Simulation summary

ZnIn2SnO6 (space group R-3) / PBEsol / c13 77.00 GPa / c33 189.5 GPa / c44 51.01 GPa / VRH Poisson's ratio 0.316 / longitudinal acoustic velocity (polycrystalline average) 5.575 km/s / S-wave velocity of the polycrystalline material 2.894 km/s